{"compound": "melt-quenched amorphous InGaZnO₄ (quench rate 3 K/ps)", "system": "O atom (bonded to 2 Ga and 2 Zn; to 2 Ga and 1 Zn without the defect; 3.68 Å from the defect) at interstitial H (charge -1; as a hydroxyl; nearest metals Ga at 2.4 Å, Zn at 2.5 Å, Zn at 2.6 Å, In at 2.7 Å and In at 2.8 Å)", "method": "DFT (r2SCAN)", "remark": "not checked against measurements; a learned potential made the glass; metals trap two of the electrons, and in HSE06 such forms are almost never as stable as charge +1; includes a lasting rearrangement of the glass; without the cell's charged background, about 0.2 eV higher per unit of positive charge; with the core hole its sign may differ", "O 1s binding energy shift without final-state effects, relative to the O average in the defect-free film [eV]": 0.44, "O 1s binding energy shift in the initial-state approximation, relative to the same atom without the defect [eV]": 0.42}